First-principles data

According to r2SCAN, a Zn atom (bonded to 4 O; 2.63 Å from the defect) at an O vacancy holding two H (charge +2; as one H on metal and a hydroxyl; the missing O was bonded to 1 In, 1 Ga and 1 Zn; nearest metals Ga at 1.8 Å, In at 2.4 Å, Zn at 2.5 Å, Zn at 3.0 Å and Ga at 3.6 Å) in amorphous InGaZnO4 (remark: such values missed their lab check; a learned potential made the glass; the sign means little, as η is near 1) has a nuclear quadrupole coupling constant C_Q of ⁶⁷Zn of -12.2 MHz and an electric field gradient asymmetry parameter of 0.98. At the r2SCAN level, a Zn atom (bonded to 4 O; to 5 O without the defect; 2.07 Å from the defect) at an O vacancy holding one H (charge -1; as H on metal; the missing O was bonded to 1 Ga and 2 Zn; nearest metals Zn at 1.6 Å, Zn at 1.7 Å, Zn at 2.1 Å, Zn at 2.2 Å and Zn at 3.3 Å) in amorphous mixed oxide of indium, gallium and zinc in the atomic proportions 1:1:4 (remark: such values missed their lab check; a learned potential made the glass; it may ionize in a larger cell; metals trap two of the electrons, and in HSE06 such forms are almost never as stable as charge +1; includes a lasting rearrangement of the glass) shows a nuclear quadrupole coupling constant C_Q of ⁶⁷Zn of 33.3 MHz and an electric field gradient asymmetry parameter of 0.63. According to r2SCAN, a Zn atom (bonded to 4 O; 3.05 Å from the defect) at interstitial H (charge -1; as H on metal; nearest metals In at 1.8 Å, In at 2.3 Å, Zn at 2.4 Å, Zn at 3.0 Å and Zn at 3.1 Å) in amorphous mixed oxide of indium, gallium and zinc in the atomic proportions 2:1:1 (remark: such values missed their lab check; a learned potential made the glass; usually not the lowest form at this charge) has a nuclear quadrupole coupling constant C_Q of ⁶⁷Zn of -19.4 MHz and an electric field gradient asymmetry parameter of 0.58. According to LAK on r2SCAN geometries, a Zn atom (bonded to 4 O; 3.38 Å from the defect) at interstitial H (charge -1; as a hydroxyl; nearest metals Zn at 2.4 Å, Ga at 2.5 Å, Zn at 3.0 Å, In at 3.2 Å and Ga at 3.3 Å) in amorphous In-Ga-Zn oxide (In:Ga:Zn = 4:2:3) (remark: such values missed their lab check; a learned potential made the glass; it may ionize in a larger cell; metals trap two of the electrons, and in HSE06 such forms are almost never as stable as charge +1; includes a lasting rearrangement of the glass) has a nuclear quadrupole coupling constant C_Q of ⁶⁷Zn of 15.7 MHz. At the LAK on r2SCAN geometries level, a Zn atom (bonded to 4 O; 3.69 Å from the defect) at interstitial H (charge -1; as a hydroxyl; nearest metals Zn at 2.5 Å, Zn at 2.6 Å, Zn at 2.7 Å, Zn at 3.0 Å and Zn at 3.0 Å) in amorphous oxide of Ga and Zn in the atomic ratio 1:5 (remark: such values missed their lab check; a learned potential made the glass; it may ionize in a larger cell; metals trap two of the electrons, and in HSE06 such forms are almost never as stable as charge +1) shows a nuclear quadrupole coupling constant C_Q of ⁶⁷Zn of -21.0 MHz. According to HSE06 on r2SCAN geometries, a Zn atom (bonded to 4 O; 3.71 Å from the defect) at interstitial H (charge -1; as H on metal; nearest metals Zn at 1.7 Å, In at 2.0 Å, Ga at 2.9 Å, Zn at 2.9 Å and Zn at 3.2 Å) in amorphous mixed oxide of indium, gallium and zinc in the atomic proportions 3:1:2 (remark: such values missed their lab check; a learned potential made the glass; usually not the lowest form at this charge) has a nuclear quadrupole coupling constant C_Q of ⁶⁷Zn of 15.9 MHz. According to LAK on r2SCAN geometries, a Zn atom (bonded to 5 O at 2.00 to 2.24 Å) in amorphous mixed oxide of indium, gallium and zinc in the atomic proportions 5:1:6 (pristine structure from quench run 4) (remark: such values missed their lab check; a learned potential made the glass) has a nuclear quadrupole coupling constant C_Q of ⁶⁷Zn of 18.1 MHz. According to r2SCAN with semicore states, a Zn atom (bonded to 4 O at 1.99 to 2.03 Å) in amorphous mixed oxide of indium, gallium and zinc in the atomic proportions 1:4:1 (pristine structure from quench run 2) (remark: such values missed their lab check; a learned potential made the glass) has a nuclear quadrupole coupling constant C_Q of ⁶⁷Zn of 18.7 MHz. At the r2SCAN level, a Zn atom (bonded to 4 O; 3.78 Å from the defect) at an O vacancy holding two H (charge 0; as two H on metals; the missing O was bonded to 1 Ga and 3 Zn; nearest metals Ga at 1.9 Å, Zn at 2.0 Å, Zn at 2.0 Å, Zn at 2.3 Å and Ga at 3.4 Å) in amorphous mixed oxide of indium, gallium and zinc in the atomic proportions 1:3:6 (remark: such values missed their lab check; a learned potential made the glass; the sign means little, as η is near 1) shows a nuclear quadrupole coupling constant C_Q of ⁶⁷Zn of 8.5 MHz and an electric field gradient asymmetry parameter of 0.99. At the LAK on r2SCAN geometries level, a Zn atom (bonded to 4 O at 1.91 to 2.00 Å) in amorphous oxide of Ga and Zn in the atomic ratio 1:1 (pristine structure from quench run 1) (remark: such values missed their lab check; a learned potential made the glass) shows a nuclear quadrupole coupling constant C_Q of ⁶⁷Zn of 6.5 MHz. According to LAK on r2SCAN geometries, a Zn atom (bonded to 4 O; 3.95 Å from the defect) at an O vacancy (charge 0; the missing O was bonded to 1 In, 1 Ga and 1 Zn; nearest metals Ga at 1.6 Å, Zn at 1.6 Å, In at 2.0 Å, In at 3.5 Å and Ga at 3.6 Å) in amorphous In-Ga-Zn oxide (In:Ga:Zn = 2:1:2) (remark: such values missed their lab check; a learned potential made the glass) has a nuclear quadrupole coupling constant C_Q of ⁶⁷Zn of 31.5 MHz. At the r2SCAN with semicore states level, a Zn atom (bonded to 4 O at 1.91 to 2.06 Å) in amorphous oxide of In and Zn in the atomic ratio 1:1 (pristine structure from quench run 2) (remark: such values missed their lab check; a learned potential made the glass) shows a nuclear quadrupole coupling constant C_Q of ⁶⁷Zn of -13.1 MHz. According to r2SCAN, a Zn atom (bonded to 4 O at 1.91 to 2.42 Å) in amorphous In-Ga-Zn oxide (In:Ga:Zn = 1:3:2) (defect-free, quenched sample 5) (remark: such values missed their lab check; a learned potential made the glass) has a nuclear quadrupole coupling constant C_Q of ⁶⁷Zn of 38.0 MHz and an electric field gradient asymmetry parameter of 0.38. According to HSE06 on r2SCAN geometries, a Zn atom (bonded to 4 O; 3.08 Å from the defect) at an O vacancy holding one H (charge -1; as H on metal; the missing O was bonded to 2 Ga and 1 Zn; nearest metals Ga at 1.4 Å, Zn at 1.5 Å, Ga at 2.1 Å, Zn at 3.1 Å and Ga at 3.3 Å) in amorphous Ga-Zn oxide (Ga:Zn = 2:1) (remark: such values missed their lab check; a learned potential made the glass; metals trap two of the electrons, and in HSE06 such forms are almost never as stable as charge +1) has a nuclear quadrupole coupling constant C_Q of ⁶⁷Zn of -31.6 MHz. At the LAK on r2SCAN geometries level, a Zn atom (bonded to 4 O at 1.94 to 2.09 Å) in amorphous In-Ga-Zn oxide (In:Ga:Zn = 2:2:1) (defect-free, quenched sample 4) (remark: such values missed their lab check; a learned potential made the glass) shows a nuclear quadrupole coupling constant C_Q of ⁶⁷Zn of -22.0 MHz. At the LAK on r2SCAN geometries level, a Zn atom (bonded to 4 O; 2.91 Å from the defect) at an O vacancy holding one H (charge -1; as H on metal; the missing O was bonded to 1 Ga and 2 Zn; nearest metals Zn at 1.6 Å, Zn at 1.9 Å, Ga at 2.0 Å, Zn at 2.9 Å and Ga at 3.3 Å) in amorphous mixed oxide of indium, gallium and zinc in the atomic proportions 1:1:2 (remark: such values missed their lab check; a learned potential made the glass; it may ionize in a larger cell; metals trap two of the electrons, and in HSE06 such forms are almost never as stable as charge +1) shows a nuclear quadrupole coupling constant C_Q of ⁶⁷Zn of -26.6 MHz.